Calculated properties

Crystal	System	Functional	Remark	Result
gas-phase dissociative ionization e⁻ + InMe(nBu) → InMe + nBu⁺ (rearranged) + 2 e⁻	-	r2SCAN-D4//ωB97X-D3(BJ)	not checked against measurements	thermochemical threshold energy at 0 K 7.99 eV
amorphous Si₃N₄ with 4.3 NH₂ and 4.3 NH per 100 Å² of surface	reaction Mo(NMe2)4 → MoC8H24N4* (in which the surface's N-Si bond parts; Mo(NMe2)4 = tetrakis(dimethylamido)molybdenum), slab cell with a surface area of 1.16 nm²	rev-vdW-DF2//r2SCAN+rVV10	not checked against measurements; a structure isn't fully relaxed; its edge-sharing tetrahedra may be unusually reactive; one patch of a glass that a learned potential made; other bonds change too; the slab has a lower form	reaction energy (from the separated reactants to the adsorbed products) -1.09 eV
wurtzite AlN(0001) capacitor with Ti(0001) electrodes under short-circuit boundary conditions	8 cation planes thick, hcp Ti strained to fit the film, single domain	HSE06 band edges on the r2SCAN+rVV10 line-up	this method missed its lab check; the electrode is strained by up to 5.9%; an interface reacted	electron barrier (interface that the polarization points away from) 2.19 eV; electron barrier (interface that the polarization points toward) 3.31 eV; hole barrier (interface that the polarization points away from) 3.51 eV; hole barrier (interface that the polarization points toward) 2.39 eV
H interstitial in amorphous Ga-Zn-O (Ga:Zn = 5:1)	charge -1, H coordinated by Zn at 1.70 Å and Ga at 1.73 Å, nearest-neighbour O of H at 2.35 Å	r2SCAN	a learned potential made the glass; this method's wavenumbers just missed their lab check	highest harmonic wavenumber of H 1596 cm-1; Bader charge of H -0.49 e
all-amorphous ZrO₂-on-Al₂O₃ stack	O atom (bonded to 1 Al at 1.85 Å and 3 Zr at 2.07 to 2.52 Å; 0.6 Å into the amorphous ZrO2 from the interface) in a stack	HSE06	one small model of the interface	intrinsic-atomic-orbital (IAO) charge of O (ground state) -0.83 e
zinc blende GaN with Ca on 8.33% of the cation sites and Hf on 8.33% of the cation sites	stress-free, one quasi-random Ga40Ca4Hf4N48 cell	r2SCAN+rVV10	-	effective coordination number of N 3.8; mean bond length of N 1.969 Å
bare TiN(100) surface	tricarbonyl(trimethylenemethane)ruthenium adsorbed on a full inhibitor layer of hexanethiol (bound by HexSH → C6H13S* + ½ H2; 5.6 per nm²), less one molecule per cell,, supercell area 1.78 nm², p_gas = 10 Pa	transition-state theory on rev-vdW-DF2//r2SCAN+rVV10	not checked against measurements; its electronic state is in doubt; with estimated vibrations	log10 of the equilibrium fractional coverage by the intact molecule, ignoring reactions (250 °C) -9.7
amorphous Ta2O5 with 4.7 OH per nm², carrying the product of MoCl5 → MoCl4* + Cl* (with one of the surface's O pulled off it and onto the Mo in the product's settled form)	H2 adsorbed, 1.27 nm² cell, gas at 10 Pa	transition-state theory on r2SCAN+rVV10	not checked against measurements; one patch of a glass that a learned potential made; the precursor's own reaction is doubtful; the reference surface relaxed to a lower form; the slab has a lower form	log10 of the equilibrium fractional coverage by the intact molecule, ignoring reactions (250 °C) -7.3